1. HfAl2Ga (#22): r²SCAN (remark: doubtful: two programs disagree under PBEsol) energy relative to the composition-weighted average of HfGa3 and HfAl3 in their I4/mmm forms 9.974 meV atom⁻¹